Within r2SCAN on r2SCAN+rVV10 geometries, an m-Hf0.5Zr0.5O2 (-111) slab in vacuum (P21/c, 6 cation layers) (Hf and Zr in alternate planes, with 2 H2O taken up on each face, doped with 1 La for Hf and 1 interstitial H per 44 Å² cell, dopants in the second cation layer at the face with the higher vacuum level before doping) (remark: not checked against measurements) is found to have a doping reaction energy (reactants: H2O and hexagonal La2O3, by-product: monoclinic HfO2) of 0.858 eV per La.
an O vacancy near the interface of amorphous SiO2 on β-Ga2O3(-201) (5.1 Å into the amorphous SiO2 from interface 1, total charge 0, reaction: Si-Si + H2 → Si-H + H-Si) was studied in r2SCAN + harmonic transition-state theory (remark: one path at one site in one model; the reactants have a lower arrangement; only H's modes are counted; no tunnelling; not checked against measurements), where its KIE (k_H/k_D) of the forward reaction at 125 °C equals 2.0 and its KIE (k_H/k_D) of the forward reaction at 400 °C equals 2.0.
Within DFT-r2SCAN, an O atom (bonded to 2 Ga and 1 Zn; 3.54 Å from the defect) at interstitial H (charge -1; as a hydroxyl; nearest metals Ga at 2.4 Å, Zn at 2.5 Å, Ga at 2.8 Å, In at 2.8 Å and Zn at 3.0 Å) in amorphous In-Ga-Zn oxide (In:Ga:Zn = 1:4:1) (remark: such values missed their lab check; a learned potential made the glass; metals trap two of the electrons, and in HSE06 such forms are almost never as stable as charge +1) is found to have a ¹⁷O quadrupole coupling C_Q (eQV_zz/h) of 5.84 MHz and a η_Q of 0.59.
Within DFT-r2SCAN, an O atom (bonded to 1 In and 3 Zn; 2.93 Å from the defect) at interstitial H (charge +1; as a hydroxyl; nearest metals Zn at 2.4 Å, Zn at 2.4 Å, Zn at 2.6 Å, Zn at 2.6 Å and In at 2.7 Å) in amorphous In-Zn-O with In:Zn = 1:5 (remark: not checked against measurements; a learned potential made the glass; without the cell's charged background, about 0.2 eV higher per unit of positive charge; with the core hole its sign may differ) is found to have an initial-state O 1s core-level binding energy shift relative to the O average in the defect-free film of 0.79 eV and an initial-state O 1s core-level shift (CLS) from the same atom's binding energy in the pristine structure of 0.04 eV.
Within PBEsol ΔSCF on r2SCAN+rVV10 geometries, a Cl atom (in AlCl2; bonded to Al; one of 2 alike) of the adsorbed product of the step N-H* + AlCl3 → N-AlCl2* + HCl on (101) face of alpha-cristobalite (SiO2) bearing 4.9 NH2 groups per square nanometer (adsorbed at a surface density of 0.61 × 10¹⁴ per cm²) (remark: its lab check passed, but had no case like this; one of several forms of this termination; the surface is metastable, as it has a lower form; the product may have lower forms) is found to have an E_B(Cl 2p3/2) (adsorbate-free surface E_vac = 0, calibrated to one experimental line) of 203.39 eV.
A free-standing [0001] NW (diameter 0.63 nm) of Al3Ir (P6_3/mmc) (16 atoms/cell, cell formula Al12Ir4) was studied in PBEsol on rescaled r2SCAN geometries (remark: this method missed its lab check on elements' work functions; partly reconstructed from the ideal cut; counted from a Fermi level inside its gap), where its WF equals 4.45 eV.
Within DD-r2SCAN, Lu on Hf's site next to Sn on Hf's site in monoclinic HfO2 (P21/c) (in its lowest form at each charge) (remark: the supercell may bias an open shell's anisotropy; not checked against measurements) is found to have a strain derivative of the defect formation energy, dE_f/dε, for biaxial tension in the (001) plane, q = +1, E_F at the VBM of -72 meV/% and a dE^f/dε under [100] uniaxial tension, charge state +1, E_F = E_V of -19 meV/%.
SiH2Cl2* on Si-terminated Mo3Si(110) precovered by N(CH3)2* at 3.7 nm⁻² (1.35 nm² surface supercell) was studied in RPBE//rev-vdW-DF2 (remark: the same calculation in rev-vdW-DF2 missed its lab check on clean surfaces; the layer rearranges into a higher form than its reference, and a lower one may exist; an adsorbed state may be short-lived; the search may have missed a lower arrangement of the layer), where its weakening of adsorption relative to the clean surface (positive if weaker) equals 0.52 eV.
Within HSE06 on r2SCAN geometries, an O atom (bonded to 2 Ga and 1 Zn at 1.83 to 2.11 Å) in amorphous Ga-Zn-O with Ga:Zn = 5:1 (quenched sample no. 3, free of defects) (remark: such values missed their lab check; a learned potential made the glass) is found to have a ¹⁷O quadrupole coupling C_Q (eQV_zz/h) of 4.83 MHz.
the reaction Al(CH3CH(CH2)CH3)3I* → Al(CH3CH(CH2)CH3)2I* + CH3CH(CH2)CH3* on Al/Cu-terminated θ-CuAl2(101) was studied in r2SCAN+rVV10//rev-vdW-DF2 (remark: the same calculation in rev-vdW-DF2 missed its lab check; an earlier saddle may be higher; only an estimate, as no saddle converged), where its activation energy (E_a) relative to the adsorbed reactant state equals 0.28 eV.
Within HSE06 on r2SCAN geometries, an O atom (bonded to 3 Ga; 3.00 Å from the defect) at an O vacancy (charge 0; the missing O was bonded to 3 Ga; nearest metals Ga at 1.6 Å, Ga at 1.7 Å, Ga at 1.8 Å, Ga at 3.2 Å and Ga at 3.4 Å) in Ga2O3 in the amorphous phase (remark: such values missed their lab check; a learned potential made the glass) is found to have a ¹⁷O quadrupole coupling C_Q (eQV_zz/h) of 6.40 MHz.
Within r2SCAN+rVV10//rev-vdW-DF2, the reaction ScBr3* + Al* → ScBr2* + AlBr* on Al/Sc-terminated Al3Sc(111) precovered with 16.4 Al per nm² (1.16 nm² surface supercell) (remark: the same calculation in rev-vdW-DF2 missed its lab check on clean surfaces' barriers; the surface itself rearranges; the layer rearranges into a lower form than its reference) is found to have an E_TS(covered) − E_TS(clean), both relative to the gas phase of 0.76 eV.
the Si adatom on single-layer 1T-PtS2 was studied in r2SCAN+rVV10 (remark: this method missed its lab check on barriers; the program warned about an electronic state), where its E_d (hopping, easiest direction) equals 0.233 eV.
The band of the C-H stretch of CH bonded to two C and N (2 modes per cell) at the reacting site after the step SiH3(NiPr2) → SiH3* + NiPr2* on bare Mo(110) (1.1 nm² cell) was studied in DFT-PBEsol (remark: the product may have lower forms), where its mean internuclear distance r of the bonds taking part in the stretch equals 1.141 Å.
Within rev-vdW-DF2 on r2SCAN+rVV10 geometries, the reaction Si-H + HCl → Si-Cl + H2 of one molecule with one Si-H bond in hydrogenated amorphous silicon, with 10% H (modelled as H12Si108) (at one 1.49 Å bond picked for a low transition state, with the attacked Si bonded to H at 1.49, Si at 2.34, Si at 2.36 and Si at 2.37 Å, and the leaving H to 1 Si) (remark: not checked against measurements; a learned potential made the glass; some cells of the glass have a lower form) is found to have an energy of the pre-reaction complex relative to the gas-phase molecule and the bare glass of -0.46 eV.
Within r2SCAN ΔSCF on r2SCAN+rVV10 geometries, a C atom (in C5H5MgO3; bonded to H, 2 C and Mg) of the adsorbed product of the step O-Mg(C5H5)* + O3 → O-Mg(C5H5O3)* (earlier: MgCp2 binds at O-H and loses Cp as CpH) on MgO(111) (hydroxylated, bridging OH: 13.1 nm⁻²) (adsorbed at a surface density of 1.09 × 10¹⁴ per cm²) (remark: its lab check passed, but had no case like this; the product may have lower forms) is found to have an E_B(C 1s) (adsorbate-free surface E_vac = 0, calibrated to one experimental line) of 286.61 eV.
Within DFT (LDA), monoclinic (P21/c) Hf0.5Zr0.5O2 with Sn on 6.25% of the cation sites (clamped to the polar phase's (111) plane at +2% biaxial strain, in its own lowest orientation, one quasi-random Hf15Zr15Sn2O64 cell) (remark: not checked against measurements) is found to have an energy relative to the polar orthorhombic Pca2_1 film of -10.7 meV per formula unit.
Within r2SCAN ΔSCF, an O atom (neighbours Ga at 1.78 Å (which has 4 O), Ga at 1.79 Å (4 O); 3.28 Å from the defect) at an O vacancy holding one H (charge -1; as H on metal; the missing O was bonded to 2 Ga and 1 Zn; nearest metals Ga at 1.6 Å, Zn at 2.0 Å, Ga at 2.9 Å, Zn at 3.0 Å and Zn at 3.3 Å) in amorphous Ga-Zn-O with Ga:Zn = 1:5 (remark: not checked against measurements; a learned potential made the glass; metals trap two of the electrons, and in HSE06 such forms are almost never as stable as charge +1; without the cell's charged background, about 0.2 eV higher per unit of positive charge) is found to have an O 1s BE shift vs. mean O BE of the defect-free film of -0.25 eV.
A C atom (in C2H5Zn; bonded to 3 H and C) of the adsorbed product of the step Si-H* + ZnEt2 → Si-ZnEt* + C2H6 on dimerized (100) surface of Si0.5Ge0.5 with (2×1) periodicity and one hydrogen atom adsorbed on each dimer atom (adsorbed at a surface density of 0.82 × 10¹⁴ per cm²) was studied in r2SCAN ΔSCF on r2SCAN+rVV10 geometries (remark: not checked against measurements; one random arrangement of the alloy; the product may have lower forms), where its C 1s core-level shift (CLS) relative to C bonded to 3 H and C in gas-phase ZnEt2 equals -1.12 eV, its initial-state part of the C 1s shift (relative to C bonded to 3 H and C in gaseous ZnEt2) equals 0.27 eV and its core-hole screening (final-state) term of the C 1s binding energy shift w.r.t. C with 3 H and one C neighbors in gas-phase DEZ equals -1.39 eV.
Within PBE0-D3(BJ)//ωB97X-D3(BJ), the gas-phase WO2Cl2 + SiCl3 abstraction product complex before separation into WO2Cl and SiCl4 (spin multiplicity 2) (remark: not checked against measurements; strong spin-orbit coupling is left out) is found to have an enthalpy at 298 K with respect to the infinitely separated reactants of -20.7 kJ mol⁻¹.
N on Sb's site in AlSb (F-43m) (charge -1, 1 unpaired electron) was studied in DFT-r2SCAN, where its N displacement from the ideal lattice site equals 0.02 Å.
Within DFT-r2SCAN, the (F_i + Ga_Ge) complex in germanium (at the measured lattice, charge 0, C1 but nearly Cs symmetry, atom: the defect's F, with 1 Ge and 1 Ga as neighbours) is found to have a bond angle θ(Ge-F-Ga) of 143 deg.
Within r2SCAN on HSE06 geometries, the (O_i + Si_Zr) complex in monoclinic zirconia (P2_1/c) (charge -1, spin 1/2, about C1 symmetry, nucleus: O with 3 Zr at 2.09 to 2.15 Å, 2.66 Å from the atom with the most spin) (remark: this charge is never the stable one) is found to have a ¹⁷O NQCC of 0.96 MHz and a spin density integrated over the atom's Voronoi cell of 0.015 electrons.
K on Cd's site in wurtzite CdSe (P63mc) was studied in r2SCAN+rVV10, where its unpaired electron number in the q = 0 state equals 1 and its unpaired electron number in the q = -1 state equals 0.0.
Within HSE06 on r2SCAN geometries, an In atom (bonded to 6 O; 3.94 Å from the defect) at an O vacancy holding one H (charge -1; as H on metal; the missing O was bonded to 3 In and 1 Zn; nearest metals In at 2.0 Å, Zn at 2.2 Å, In at 2.3 Å, In at 2.3 Å and Ga at 3.0 Å) in a-In–Ga–Zn–O with cation ratio In:Ga:Zn = 3:1:1 (remark: such values missed their lab check, which had only other elements; a learned potential made the glass; it may ionize in a larger cell; metals trap two of the electrons, and in HSE06 such forms are almost never as stable as charge +1; includes a lasting rearrangement of the glass) is found to have a ¹¹⁵In C_Q of -165 MHz.
A metal with a share of the trapped electrons at an O vacancy holding one H (charge -1; with two electrons trapped on metals) in amorphous In-Ga-Zn oxide (In:Ga:Zn = 2:1:2) was studied in LAK ΔSCF on r2SCAN geometries (remark: not checked against measurements; a learned potential made the glass; without the cell's charged background, about 0.2 eV higher per unit of positive charge; most sites may ionize in a larger cell; some sites aren't minima in HSE06; some sites include a lasting rearrangement of the glass; most sites are probably less stable than at charge +1), where its mean shift in In 3d core-electron binding energy (ΔCEBE) across the 6 sites whose first coordination shell is 3 O, measured from the In average in the defect-free film equals -0.36 eV, its mean shift in In 3d core-electron binding energy (ΔCEBE) across the 13 sites whose first coordination shell is 4 O, measured from the In average in the defect-free film equals -0.29 eV, its mean In 3d binding-energy shift of the 3 sites coordinated by 4 O and 1 H, referenced to the mean for In in the defect-free film equals -0.11 eV and its mean shift in In 3d core-electron binding energy (ΔCEBE) across the 5 sites whose first coordination shell is 5 O, measured from the In average in the defect-free film equals -0.48 eV.
Within HSE06 (relaxed in HSE06) + transition-state theory with r2SCAN prefactors, low-density amorphous InGaZnO4 (mass density 5.53 g/cm³) containing an H_i defect (realization no. 4 of the 168-atom cell) (remark: a learned potential made the glass; the activation energy is too high, to judge by measurements; corrected for the glass's own relaxation) is found to have a log₁₀(D / cm² s⁻¹) at 100 °C for E_F = E_CBM, including trapping at q = -1 of -19.2.
Within HSE06//r2SCAN+rVV10, a single Ag adatom on single-layer WS2 with its in-plane lattice constant expanded by 3% in both directions (remark: the same calculation in r2SCAN+rVV10 missed its lab check on barriers) is found to have an E_d (hopping, easiest direction) of 0.045 eV.
Within LAK ΔSCF on r2SCAN geometries, a Si atom (bonded to 4 O at 1.62 to 1.63 Å; 3.0 Å into the amorphous SiO2 from the electrode's outer plane) in a stack of amorphous SiO2 between Pt(111) electrodes (remark: atoms' shifts narrowly missed their lab check; one small model of the interface; the stack has a lower, rebuilt form; the shift's zero is unsure by a few tenths of an eV; the frozen core made Si's shifts 12% too large in test molecules) is found to have a Si 2p peak shift toward higher binding energy from the average position in a-SiO2 at 3 to 5.5 Å from the metal surface of -0.47 eV.
Within rev-vdW-DF2, CH3CH2I* dissociation to CH2CH2I* and H* on the Ir(111) surface with 1.9 preadsorbed EtCp ligands per nm² (1.61 nm² surface supercell) (remark: this method missed its lab check on clean surfaces' barriers; any barrier to entering the layer is left out; further bonds break past the saddle) is found to have an apparent activation barrier, referenced to the gas-phase reactant of -0.63 eV.
interstitial O in amorphous Ga-Zn-O with an Ga/Zn atomic ratio of 1/1 was studied in HSE06 (relaxed in HSE06) (remark: a learned potential made the glass; not checked against measurements; it may sooner change its charge at most sites; a lower hop is often missed), where its standard deviation over sites of the lowest single-hop barrier (charge 0, the O-O bond passes to another pair of O) equals 0.18 eV.
bond scission SiH4* → SiH3* + H* on Ru/Si-terminated CsCl-structure RuSi(110) bearing 3.1 coadsorbed PF3 per nm² (0.97 nm² surface supercell) was studied in rev-vdW-DF2 (remark: this method missed its lab check on clean surfaces' barriers), where its activation energy (E_a) relative to the adsorbed reactant state equals 0.29 eV, its activation energy of the reverse reaction from the separately adsorbed products equals 0.46 eV, its apparent activation barrier, referenced to the gas-phase reactant equals -0.97 eV and its E_TS(covered) − E_TS(clean), both relative to the gas phase equals 0.24 eV.